- Co(0001) (clean surface), ordered monolayer of the carboxylic acid C3H6O2 (R-COOH → RCOO* + ½ H2, R = ethyl), Γ = 5.44 molecules nm⁻², 2/cell: rev-vdW-DF2 (remark: not checked against measurements) energy of reaction per attached molecule starting from the unfunctionalised substrate and the gas (negative if downhill) -1.09 eV, SAM formation energy per area vs the unfunctionalized surface and gas-phase precursor (favorable when negative) -5.9 eV/nm², Φ<sub>bare</sub> 5.23 eV